Calculated properties

ErRu3Si2 (Imma), compare: mixture / DFT-LDA (remark: 4f moments left out) / largest magnetic moment on any atom from DFT-LDA 0.00 μ_B